Simulation summary

SG4 predicts that La$_{2}$S$_{2}$BrI (space group Pmm2, orthorhombic) has a theoretical E$_{g}$ of 2.8 eV.
optB88-vdW predicts that Sc$_{3}$HfZr$_{2}$Ni$_{6}$ (space group C2/m, monoclinic) (-1% biaxial strain in the (001) plane) has a theoretical E$_{g}$ of 0.0 eV.
HSE06 gives otavite (CdCO3) (space group R-3c) a theoretical E$_{g}$ of 4.5 eV.
DD-RSH-CAM gives NaLi2ScP2 (space group P-3m1) a theoretical E$_{g}$ of 1.0 eV.
HSEsol gives Ba$_{2}$AuO$_{2}$I (space group R-3m, rhombohedral) a theoretical E$_{g}$ of 3.3 eV.
TPSS gives CuAlC$_{4}$N$_{4}$ (space group P-43m, cubic) a theoretical E$_{g}$ of 3.1 eV.
r²SCAN gives BaSeI (space group C2/m, monoclinic) a theoretical E$_{g}$ of 0.9 eV.
HSE06 gives ZrMgSi (space group P-6m2, hexagonal) a theoretical E$_{g}$ of 0.0 eV.